Simulation summary

Formula	Case	Functional	Remark	Zero-point contribution to the precursor-state energy (referenced to the gas-phase molecule and pristine glass) [eV]	ΔZPE of reaction (vs. free molecule + bare glass) [eV]
a-SiC:H with 42 at.% H (modeled as Si40C44H60)	reaction Si-Si + H2S → Si-SH + H-Si of one molecule with one Si-Si bond, attack on one representative Si center with 1 H, 2 C and 1 Si neighbors, breaking its 2.39 Å bond to Si with 2 C and 2 Si neighbors at 95°, 115° and 130° to that bond	r²SCAN+rVV10	the glass is a bond-switching model	0.10	0.09